Calculations on KSrBi [F-43m] with r²SCAN yield an electron effective mass of 0.17 electron masses.
Calculations on Rb4KAgTe2H2 [I4/mmm] with PBEsol yield an electron effective mass of 0.33 electron masses.
With PBEsol, we obtain for CdMgZn3STe4 [Cm] an electron effective mass of 0.11 electron masses.
With EV93, we obtain for K2CdPbO4 [P2/m] an electron effective mass of 0.40 electron masses.
Calculations on KNaBa2Br6 [R3] with LDA yield an electron effective mass of 0.34 electron masses.
Calculations on Y2Se3 [C2/m] with vdW-DF-cx (remark: doubtful) yield an electron effective mass of 0.39 electron masses.
With vdW-DF3-opt1, we obtain for GaAl3Sb3As [R3m] (remark: doubtful: the gap is so narrow that the bands may be inverted) an electron effective mass of 0.05 electron masses.
Calculations on Na2GaAlO4 [I-4] with r²SCAN yield an electron effective mass of 0.40 electron masses.
Calculations on RbNaMg2As2 [P4mm] with r²SCAN yield an electron effective mass of 0.17 electron masses.
With PBEsol, we obtain for HgZn5S3Se3 [P3m1] an electron effective mass of 0.10 electron masses.
Calculations on ScGa2AlN4 [P3m1] with LDA (remark: doubtful) yield an electron effective mass of 0.26 electron masses.
Calculations on K2ScBiTe4 [P2/m] with LDA (remark: doubtful) yield an electron effective mass of 0.77 electron masses.
With PBEsol, we obtain for MgZn3Se3Te [Amm2] an electron effective mass of 0.12 electron masses.
With WC, we obtain for ordered AlP0.75As0.25 [P-4m2] an electron effective mass of 0.30 electron masses.
Calculations on BeZn5S6 [P3m1] with r²SCAN yield an electron effective mass of 0.22 electron masses.
With r²SCAN, we obtain for Sr3BiBr3 [Pm-3m] an electron effective mass of 0.40 electron masses.
With PBEsol, we obtain for Cs2Rb2AuI2Br [Cmmm] an electron effective mass of 0.72 electron masses.
Calculations on ordered Mg0.75Cd0.25O [P-43m] with LDA yield an electron effective mass of 0.28 electron masses.
Calculations on Ca2CdBi2 [Cmc2_1] with HSE12s yield an electron effective mass of 0.04 electron masses.
With LDA, we obtain for Sn2ZrF8 [C2/m] (remark: doubtful) an electron effective mass of 1.24 electron masses.
With PBEsol, we obtain for K2Ba2GaBO6 [Cm] an electron effective mass of 0.57 electron masses.
Calculations on Cs3KPb4O6 [R3] with r²SCAN yield an electron effective mass of 0.41 electron masses.
With r2SCAN+D3(BJ), we obtain for YAgSe2 [P-42_1m] an electron effective mass of 0.41 electron masses.
With TASK, we obtain for LaPtSbO6 [P312] (remark: doubtful) an electron effective mass of 1.74 electron masses.
Calculations on Al4S2Te3Se [P1] with PBEsol yield an electron effective mass of 0.38 electron masses.
Calculations on Li3Nb3Fe2OsSn3 [Imm2] with r²SCAN (remark: doubtful) yield an electron effective mass of 0.41 electron masses.
Calculations on Sn3ZrSe8 [P-3m1] with r2SCAN+rVV10 yield an electron effective mass of 0.53 electron masses.
Calculations on KInSi [P-6m2] with r²SCAN (remark: doubtful: the gap is so narrow that the bands may be inverted) yield an electron effective mass of 0.47 electron masses.
Calculations on MgCd2F6 [P-31m] with r²SCAN yield an electron effective mass of 0.50 electron masses.
Calculations on Zn2SbBr [I-42d] with PBEsol+U yield an electron effective mass of 0.11 electron masses.
With WC, we obtain for Ba2CdH6 [P-3m1] an electron effective mass of 0.36 electron masses.
With PBEsol, we obtain for ordered Mg0.8Zn0.2Se [I-4m2] an electron effective mass of 0.17 electron masses.